monazite-type calcium sulphate, at 300 kelvin
functional: r2SCAN
κ$_L$,a: 2.1 W m⁻¹ K⁻¹
lattice thermal conductivity along [010]: 1.8 W m⁻¹ K⁻¹
lattice thermal conductivity along the c axis: 1.9 W m⁻¹ K⁻¹
lab value: CaSO4 (anhydrite, Cmcm): thermal conductivity 5.6 W/(m K) (298 K, k11 tensor component), thermal conductivity 4.76 W/(m K) (polycrystal, 298 K)